First-principles data

| formula | space group | functional | result |
|---|---|---|---|
| Zr3Rh2PdZnIn2 | Amm2 | r²SCAN | average Bader volume of Zr 14.6 Å3; average Bader volume of Rh 22.9 Å3; average Bader volume of Pd 20.2 Å3; average Bader volume of Zn 15.0 Å3; average Bader volume of In 20.2 Å3 |
| TmPtSn | P-62m | r²SCAN | 5d orbital population per Tm atom (occupied states) 2.1; barycentre of the filled part of the Tm 5d band referenced to the Fermi energy -2.97 eV; 5d orbital population per Pt atom (occupied states) 9.0; barycentre of the filled part of the Pt 5d band referenced to the Fermi energy -3.84 eV; 5s orbital population per Sn atom (occupied states) 1.3; barycentre of the filled part of the Sn 5s band referenced to the Fermi energy -8.16 eV |